Computed values

We ran r2SCAN+rVV10 on amorphous Bi57Zr28Ti15 oxide (remark: a learned potential made the glass) and found that its mass density ρ_m is 7.148 g/cm³, its tensile modulus is 69.4 GPa, its average cation coordination number is 5.60, its mean bond length ⟨d⟩ is 2.191 Å and its energy of formation is -2.36 eV/atom. When amorphous Hf60Al26La14 oxide is calculated with r2SCAN+rVV10 (remark: a learned potential made the glass), the mass density ρ_m is 7.679 g/cm³, the tensile modulus is 137 GPa, the average cation coordination number is 6.02, the mean bond length ⟨d⟩ is 2.117 Å and the energy of formation is -3.63 eV/atom.